Calculated properties

At the r²SCAN level, CsSnBi (space group No. 44) shows a net magnetic moment μ of 0.0 μ_B/atom.
According to r²SCAN+U, CuTa2O6 (space group C2/m) has a net magnetic moment μ of 0.0 μ_B/atom.
According to r²SCAN, ZnBe15O16 (space group R3m) has a net magnetic moment μ of 0.0 μ_B/atom.
According to r²SCAN, Ta2Se (space group No. 129) has a net magnetic moment μ of 0.0 μ_B/atom.